Calculated properties

| Crystal | Symmetry | System | Functional | Remark | Electron affinity χ [eV] |
|---|---|---|---|---|---|
| SrTe3 | P-421m | (100) surface, 11.6 Å film | PBEsol | - | 4.12 |
| (100)-oriented Pb<sub>5</sub>Se<sub>2</sub>Te<sub>3</sub> surface | Immm | thickness t = 4.4 Å | r2SCAN+rVV10 | doubtful: the cells may differ in a second way, such as a distortion that only some of them made, so their differences needn't come from the stated change | 3.43 |
| (11-20)-oriented MnPbTeO<sub>6</sub> surface | P312 | thickness t = 10.2 Å | PBEsol | not the ground state | 5.60 |
| ScAgP<sub>2</sub>Se<sub>6</sub> | P-31c | sheet, 3-layer | LDA | doubtful: the cell may not be fully relaxed | 4.17 |
| Ba2ZnSn | P21/m | (010) surface, 7.2 Å film | HISS | - | 2.73 |
| (010)-oriented Sc<sub>2</sub>InAl<sub>2</sub>N<sub>5</sub> surface | Imm2 | thickness t = 8.8 Å | AM05 | - | 2.52 |
| CeBr3 | P63/m | (10-10) surface, 13.8 Å film | HSE06 | - | 3.41 |
| RaCa2As2 | P-3m1 | (11-20) surface, 12.2 Å film | MVS | - | 2.05 |